Simulation summary

amorphous oxide of In and Zn in the atomic ratio 5:1, O atom (bonded to 4 In; 3.12 Å from the defect) at an O vacancy (charge 0; the missing O was bonded to 3 In and 1 Zn; nearest metals In at 2.0 Å, In at 2.2 Å, In at 2.5 Å, Zn at 3.3 Å and In at 3.5 Å) / r²SCAN (remark: such values missed their lab check; a learned potential made the glass; it may ionize in a larger cell) / quadrupole coupling C_Q of ¹⁷O: -1.28 MHz / field-gradient asymmetry η: 0.53
amorphous oxide of In and Ga in the atomic ratio 2:1, O atom (bonded to 3 In and 1 Ga; 2.78 Å from the defect) at interstitial H (charge -1; as a hydroxyl; nearest metals Ga at 2.4 Å, In at 2.5 Å, In at 2.7 Å, In at 2.7 Å and In at 2.8 Å) / LAK on r²SCAN geometries (remark: such values missed their lab check; a learned potential made the glass; metals trap two of the electrons, and in HSE06 such forms are almost never as stable as charge +1; the sign means little, as η is near 1) / quadrupole coupling C_Q of ¹⁷O: 2.09 MHz
amorphous oxide of In and Ga in the atomic ratio 3:1, O atom (bonded to 3 In; to 4 In without the defect; 2.63 Å from the defect) at an O vacancy (charge 0; the missing O was bonded to 4 In; nearest metals In at 1.7 Å, In at 2.2 Å, In at 2.4 Å, In at 2.8 Å and In at 3.3 Å) / HSE06 on r²SCAN geometries (remark: such values missed their lab check; a learned potential made the glass; it may ionize in a larger cell) / quadrupole coupling C_Q of ¹⁷O: -2.29 MHz
a-InGaZnO (In:Ga:Zn = 3:1:1), O atom (bonded to 3 In at 2.05 to 2.18 Å), defect-free, melt-quenched sample 8 / r²SCAN (remark: such values missed their lab check; a learned potential made the glass) / quadrupole coupling C_Q of ¹⁷O: 5.15 MHz / field-gradient asymmetry η: 0.47
amorphous oxide of In and Ga in the atomic ratio 1:5, O atom (neighbours Ga at 1.79 Å (which has 4 O), Ga at 1.84 Å (4 O), Ga at 1.95 Å (6 O); 3.03 Å from the defect) at an O vacancy holding one H (charge +1; as H on metal; the missing O was bonded to 4 Ga; nearest metals Ga at 1.9 Å, Ga at 2.1 Å, Ga at 2.5 Å, Ga at 2.7 Å and Ga at 3.0 Å) / r²SCAN (remark: such values missed their lab check; a learned potential made the glass; the structure isn't a minimum in HSE06; includes a lasting rearrangement of the glass) / quadrupole coupling C_Q of ¹⁷O: 5.33 MHz / field-gradient asymmetry η: 0.48
amorphous oxide of Ga and Zn in the atomic ratio 1:2, O atom (bonded to 3 Zn at 1.91 to 1.95 Å), defect-free, melt-quenched sample 4 / r²SCAN (remark: such values missed their lab check; a learned potential made the glass) / quadrupole coupling C_Q of ¹⁷O: 2.57 MHz / field-gradient asymmetry η: 0.53
a-InGaZnO (In:Ga:Zn = 1:3:6), O atom (bonded to 1 In, 1 Ga and 1 Zn; 3.81 Å from the defect) at an O vacancy (charge 0; the missing O was bonded to 3 In and 1 Zn; nearest metals In at 2.0 Å, Zn at 2.4 Å, In at 2.5 Å, In at 2.5 Å and In at 3.0 Å) / HSE06 on r²SCAN geometries (remark: such values missed their lab check; a learned potential made the glass; it may ionize in a larger cell) / quadrupole coupling C_Q of ¹⁷O: 4.71 MHz
a-InGaZnO (In:Ga:Zn = 10:1:1), O atom (bonded to 3 In; 3.21 Å from the defect) at interstitial H (charge -1; as H on metal; nearest metals Zn at 1.8 Å, In at 1.9 Å, In at 2.9 Å, In at 3.3 Å and In at 3.4 Å) / HSE06 on r²SCAN geometries (remark: such values missed their lab check; a learned potential made the glass; the structure isn't a minimum in HSE06; usually not the lowest form at this charge) / quadrupole coupling C_Q of ¹⁷O: 5.97 MHz
amorphous oxide of In and Zn in the atomic ratio 1:2, O atom (bonded to 3 In and 1 Zn; 3.44 Å from the defect) at interstitial H (charge -1; as H on metal; nearest metals Zn at 1.6 Å, Zn at 1.8 Å, Zn at 2.5 Å, In at 2.9 Å and Zn at 3.3 Å) / r²SCAN (remark: such values missed their lab check; a learned potential made the glass; usually not the lowest form at this charge) / quadrupole coupling C_Q of ¹⁷O: 1.53 MHz / field-gradient asymmetry η: 0.85
a-InGaZnO (In:Ga:Zn = 2:3:1), O atom (bonded to 1 In and 2 Ga; 3.74 Å from the defect) at interstitial H (charge +1; as a hydroxyl; nearest metals In at 2.5 Å, In at 2.6 Å, In at 2.8 Å, In at 2.9 Å and Ga at 3.1 Å) / r²SCAN (remark: such values missed their lab check; a learned potential made the glass) / quadrupole coupling C_Q of ¹⁷O: 4.62 MHz / field-gradient asymmetry η: 0.46
amorphous Ga2O3, O atom (bonded to 3 Ga; 2.98 Å from the defect) at an O vacancy holding one H (charge -1; as H on metal; the missing O was bonded to 3 Ga; nearest metals Ga at 1.4 Å, Ga at 1.7 Å, Ga at 2.1 Å, Ga at 3.1 Å and Ga at 3.5 Å) / r²SCAN (remark: such values missed their lab check; a learned potential made the glass; metals trap two of the electrons) / quadrupole coupling C_Q of ¹⁷O: 5.11 MHz / field-gradient asymmetry η: 0.64
amorphous In-Ga-Zn oxide (In:Ga:Zn = 3:2:1), O atom (bonded to 2 In and 2 Ga; 2.74 Å from the defect) at an O vacancy with two H 2.1 and 4.1 Å away (charge +2; as one H on metal and a hydroxyl; the missing O was bonded to 1 In and 2 Ga; the metals nearest to the vacant site are Ga at 2.4 Å, In at 2.5 Å, Ga at 2.6 Å, In at 3.2 Å and In at 3.3 Å) / r²SCAN (remark: such values missed their lab check; a learned potential made the glass) / quadrupole coupling C_Q of ¹⁷O: -2.95 MHz / field-gradient asymmetry η: 0.19
amorphous In-Ga-Zn oxide (In:Ga:Zn = 1:1:2), O atom (bonded to 1 In and 2 Zn at 1.94 to 2.09 Å), defect-free, quenched sample 7 / HSE06 on r²SCAN geometries (remark: such values missed their lab check; a learned potential made the glass; the sign means little, as η is near 1) / quadrupole coupling C_Q of ¹⁷O: 4.52 MHz
a-InGaZnO4, O atom (bonded to 3 In and 1 Zn; to 2 In and 2 Zn without the defect; 2.92 Å from the defect) at an O vacancy with one H 4.2 Å away (charge -1; as H on metal; the missing O was bonded to 2 In, 1 Ga and 1 Zn; the metals nearest to the vacant site are In at 1.6 Å, In at 2.0 Å, Zn at 2.2 Å, Ga at 3.3 Å and Ga at 3.4 Å) / HSE06 on r²SCAN geometries (remark: such values missed their lab check; a learned potential made the glass; metals trap two of the electrons, and in HSE06 such forms are almost never as stable as charge +1) / quadrupole coupling C_Q of ¹⁷O: -2.47 MHz
amorphous oxide of Ga and Zn in the atomic ratio 2:1, O atom (bonded to 3 Ga at 1.82 to 2.00 Å), defect-free, melt-quenched sample 8 / HSE06 on r²SCAN geometries (remark: such values missed their lab check; a learned potential made the glass; the sign means little, as η is near 1) / quadrupole coupling C_Q of ¹⁷O: 4.92 MHz
amorphous In-Ga-Zn oxide (In:Ga:Zn = 5:1:6), O atom (bonded to 2 In and 1 Zn; 3.55 Å from the defect) at interstitial H (charge -1; as a hydroxyl; nearest metals Zn at 2.5 Å, Zn at 2.6 Å, Ga at 2.6 Å, Zn at 2.7 Å and Zn at 3.0 Å) / r²SCAN (remark: such values missed their lab check; a learned potential made the glass; it may ionize in a larger cell; metals trap two of the electrons, and in HSE06 such forms are almost never as stable as charge +1; includes a lasting rearrangement of the glass) / quadrupole coupling C_Q of ¹⁷O: 4.84 MHz / field-gradient asymmetry η: 0.48